Calculations on chemisorbed O on 1 ML Re/Pt(111) with r²SCAN (VASP, four layers) yield a O adsorption energy at 1/4 ML of -3.67 eV, a O adsorption energy from 1/4 to 1/2 ML of -3.48 eV, a O adsorption energy from 1/2 to 1 ML of -3.15 eV, a change in work function at 1/4 ML of -0.19 eV and a upright O vibration at 1/4 ML of 507 cm⁻¹. Calculations on O* on the Ru(0001)-supported V monolayer with HSE06 (VASP) yield a O adsorption energy at 1/4 ML of -6.88 eV. With r²SCAN (our DFT code, unrelaxed), we obtain for the Ga_Si defect at film site 7 of Si/a-Ti0.50Si0.50 interface sample 15 (coordination environment: 7 Ti, 1 Si) a segregation energy from the bulk of -0.501 eV and a shift of the electron barrier of 0.0316 eV. Calculations on a Σ27(115) grain boundary in Cu with C at both interstitial site 2 and the loose substitutional site (2-fold supercell) with PET-MAD (a learned potential) yield a segregation energy per defect of -0.696 eV, a boundary energy of 0.105 J/m² and an excess volume of 0.811 Å. With PET-MAD (a learned potential), we obtain for H migrating along Zn-Si³⁺-O (Zn substituting for Si⁰) at the Si(110)/SiO2 interface (model H, entry 52, Si-Si bond length 2.31 Å, Si-O-Si bond angle 146°) under +1.0% strain in charge state +1 a formation energy relative to the atom in crystalline Si and a host with the same charge of -1.74 eV and an energy change in the hop of 1.20 eV. Calculations on the B_Si defect at film site 2 of Si/a-Ti0.50Si0.50 interface sample 3 (coordination environment: 4 Ti, 4 Si) with r²SCAN (our DFT code, on VASP's structure) yield a segregation energy from the bulk of -0.218 eV and a shift of the electron barrier of 0.0593 eV. With PET-MAD (a learned potential), we obtain for O2 on a monolayer of Cu on Zn(0001), with oxygen at 3/8 ML, away from the pair a O2 dissociation barrier of 0.00 eV and a O2 dissociative adsorption energy of -4.54 eV. With PET-MAD (a learned potential), we obtain for a Σ = 13 (510) boundary in molybdenum with an atom missing from the crowded site a segregation energy per defect of -2.64 eV, a boundary energy of 1.68 J/m² and an excess volume of 0.153 Å.